{"compound": "Mg2FeTa2O8", "space_group": "C2/c", "method": "r2SCAN+U", "⟨q_Bader⟩(Mg) [e]": 1.76, "⟨q_Bader⟩(Fe) [e]": 1.55, "⟨q_Bader⟩(Ta) [e]": 2.97, "⟨q_Bader⟩(O) [e]": -1.38}
{"compound": "Sr5Ca2Sn3N2", "space_group": "Cmmm, No. 65", "method": "r2SCAN", "⟨q_Bader⟩(Sr) [e]": 1.31, "⟨q_Bader⟩(Ca) [e]": 1.37, "⟨q_Bader⟩(Sn) [e]": -1.74, "⟨q_Bader⟩(N) [e]": -2.04}
{"compound": "Cs2In3", "space_group": "I4/mmm, No. 139", "method": "r2SCAN", "⟨q_Bader⟩(Cs) [e]": 0.67, "⟨q_Bader⟩(In) [e]": -0.44}
{"compound": "Ba2AgIn4Sn3", "space_group": "P-4m2, No. 115", "method": "r2SCAN", "⟨q_Bader⟩(Ba) [e]": 1.30, "⟨q_Bader⟩(Ag) [e]": -0.60, "⟨q_Bader⟩(In) [e]": -0.08, "⟨q_Bader⟩(Sn) [e]": -0.56}
{"compound": "CeBr8", "space_group": "C2/c, No. 15", "method": "r2SCAN+rVV10", "⟨q_Bader⟩(Ce) [e]": 2.03, "⟨q_Bader⟩(Br) [e]": -0.25}
{"compound": "VIr7", "space_group": "Fm-3m, No. 225", "method": "r2SCAN", "⟨q_Bader⟩(V) [e]": 1.39, "⟨q_Bader⟩(Ir) [e]": -0.20}
{"compound": "Sr3Zn2", "space_group": "P4/mbm, No. 127", "method": "r2SCAN", "⟨q_Bader⟩(Sr) [e]": 0.99, "⟨q_Bader⟩(Zn) [e]": -1.49}
{"compound": "YScRhCu", "space_group": "F-43m", "method": "r2SCAN", "⟨q_Bader⟩(Y) [e]": 1.58, "⟨q_Bader⟩(Sc) [e]": 1.52, "⟨q_Bader⟩(Rh) [e]": -1.99, "⟨q_Bader⟩(Cu) [e]": -1.11}
{"compound": "Ca2Co2Ge2N", "space_group": "C2/m, No. 12", "method": "r2SCAN", "⟨q_Bader⟩(Ca) [e]": 1.39, "⟨q_Bader⟩(Co) [e]": 0.05, "⟨q_Bader⟩(Ge) [e]": -0.73, "⟨q_Bader⟩(N) [e]": -1.43}
{"compound": "Nd3TaO7", "space_group": "C2221, No. 20", "method": "r2SCAN", "⟨q_Bader⟩(Nd) [e]": 2.22, "⟨q_Bader⟩(Ta) [e]": 3.03, "⟨q_Bader⟩(O) [e]": -1.38}
{"compound": "Co2Pd3", "space_group": "R-3m, No. 166", "method": "r2SCAN", "⟨q_Bader⟩(Co) [e]": 0.19, "⟨q_Bader⟩(Pd) [e]": -0.13}
{"compound": "AlB2-type GdB2", "method": "r2SCAN", "⟨q_Bader⟩(Gd) [e]": 1.45, "⟨q_Bader⟩(B) [e]": -0.72}
{"compound": "C26H18F8N4O8", "space_group": "P-1, No. 2", "method": "r2SCAN+rVV10", "⟨q_Bader⟩(C) [e]": 0.65, "⟨q_Bader⟩(H) [e]": 0.22, "⟨q_Bader⟩(O) [e]": -1.24, "⟨q_Bader⟩(N) [e]": -1.35, "⟨q_Bader⟩(F) [e]": -0.68}
{"compound": "Co2Ni5Pd", "space_group": "Pbam, No. 55", "method": "r2SCAN", "⟨q_Bader⟩(Co) [e]": 0.29, "⟨q_Bader⟩(Ni) [e]": -0.02, "⟨q_Bader⟩(Pd) [e]": -0.46}
{"compound": "K2MnSe2S", "space_group": "P-1, No. 2", "method": "r2SCAN+rVV10", "⟨q_Bader⟩(K) [e]": 0.82, "⟨q_Bader⟩(Mn) [e]": 1.08, "⟨q_Bader⟩(Se) [e]": -0.90, "⟨q_Bader⟩(S) [e]": -0.92}
{"compound": "Rb4As2S5", "space_group": "Cm, No. 8", "method": "r2SCAN+rVV10", "⟨q_Bader⟩(Rb) [e]": 0.82, "⟨q_Bader⟩(As) [e]": 0.76, "⟨q_Bader⟩(S) [e]": -0.96}
{"compound": "Cs2YScSe4", "space_group": "P-3m1, No. 164", "method": "r2SCAN+rVV10", "⟨q_Bader⟩(Cs) [e]": 0.76, "⟨q_Bader⟩(Y) [e]": 1.96, "⟨q_Bader⟩(Sc) [e]": 1.84, "⟨q_Bader⟩(Se) [e]": -1.33}
{"compound": "Li2WO4", "space_group": "R-3, No. 148", "method": "r2SCAN", "⟨q_Bader⟩(Li) [e]": 0.90, "⟨q_Bader⟩(W) [e]": 2.96, "⟨q_Bader⟩(O) [e]": -1.19}
{"compound": "CaCu2GeSe4", "space_group": "I-42m, No. 121", "method": "r2SCAN", "⟨q_Bader⟩(Ca) [e]": 1.52, "⟨q_Bader⟩(Cu) [e]": 0.41, "⟨q_Bader⟩(Ge) [e]": 1.00, "⟨q_Bader⟩(Se) [e]": -0.84}
{"compound": "BaMgRuIn2", "space_group": "P4/mmm, No. 123", "method": "r2SCAN", "⟨q_Bader⟩(Ba) [e]": 1.17, "⟨q_Bader⟩(Mg) [e]": 1.28, "⟨q_Bader⟩(Ru) [e]": -2.03, "⟨q_Bader⟩(In) [e]": -0.21}
{"compound": "Ba2LuCu3O7", "space_group": "Pmmm, No. 47", "method": "r2SCAN", "⟨q_Bader⟩(Ba) [e]": 1.55, "⟨q_Bader⟩(Lu) [e]": 2.23, "⟨q_Bader⟩(Cu) [e]": 1.12, "⟨q_Bader⟩(O) [e]": -1.24}
{"compound": "Y4MgRu2Zn", "space_group": "R-3m, No. 166", "method": "r2SCAN", "⟨q_Bader⟩(Y) [e]": 1.42, "⟨q_Bader⟩(Mg) [e]": 1.06, "⟨q_Bader⟩(Ru) [e]": -2.82, "⟨q_Bader⟩(Zn) [e]": -1.09}
{"compound": "CuZnP", "space_group": "R3m", "method": "r2SCAN", "⟨q_Bader⟩(Cu) [e]": 0.20, "⟨q_Bader⟩(Zn) [e]": 0.66, "⟨q_Bader⟩(P) [e]": -0.86}
{"compound": "La3SiN", "space_group": "P4/mbm, No. 127", "method": "r2SCAN+rVV10", "⟨q_Bader⟩(La) [e]": 1.29, "⟨q_Bader⟩(Si) [e]": -2.03, "⟨q_Bader⟩(N) [e]": -1.83}
{"compound": "Ti3PdN", "space_group": "I4/mcm, No. 140", "method": "r2SCAN", "⟨q_Bader⟩(Ti) [e]": 1.43, "⟨q_Bader⟩(Pd) [e]": -2.28, "⟨q_Bader⟩(N) [e]": -2.02}
{"compound": "NaLi2VSe4", "space_group": "I-42m, No. 121", "method": "r2SCAN+rVV10", "⟨q_Bader⟩(Na) [e]": 0.87, "⟨q_Bader⟩(Li) [e]": 0.89, "⟨q_Bader⟩(V) [e]": 1.49, "⟨q_Bader⟩(Se) [e]": -1.03}
{"compound": "Ca3Ge3V2O12", "space_group": "P-1, No. 2", "method": "r2SCAN+U", "⟨q_Bader⟩(Ca) [e]": 1.62, "⟨q_Bader⟩(Ge) [e]": 2.42, "⟨q_Bader⟩(V) [e]": 2.01, "⟨q_Bader⟩(O) [e]": -1.35}
{"compound": "Tb2Mg3Ni2", "space_group": "Cmmm, No. 65", "method": "r2SCAN", "⟨q_Bader⟩(Tb) [e]": 1.28, "⟨q_Bader⟩(Mg) [e]": 0.17, "⟨q_Bader⟩(Ni) [e]": -1.54}
{"compound": "LaAc(AsO4)2", "space_group": "I-4m2, No. 119", "method": "r2SCAN", "⟨q_Bader⟩(La) [e]": 2.30, "⟨q_Bader⟩(Ac) [e]": 2.40, "⟨q_Bader⟩(As) [e]": 2.83, "⟨q_Bader⟩(O) [e]": -1.30}
{"compound": "Ca10(AsO4)6S", "space_group": "P-3", "method": "r2SCAN", "⟨q_Bader⟩(Ca) [e]": 1.64, "⟨q_Bader⟩(As) [e]": 2.80, "⟨q_Bader⟩(O) [e]": -1.32, "⟨q_Bader⟩(S) [e]": -1.52}
{"compound": "Mg3CuSn", "space_group": "Pmma, No. 51", "method": "r2SCAN", "⟨q_Bader⟩(Mg) [e]": 1.44, "⟨q_Bader⟩(Cu) [e]": -2.54, "⟨q_Bader⟩(Sn) [e]": -1.77}
{"compound": "Na2InVBr6", "space_group": "P1, No. 1", "method": "r2SCAN+U+rVV10", "⟨q_Bader⟩(Na) [e]": 0.87, "⟨q_Bader⟩(In) [e]": 0.78, "⟨q_Bader⟩(V) [e]": 1.63, "⟨q_Bader⟩(Br) [e]": -0.69}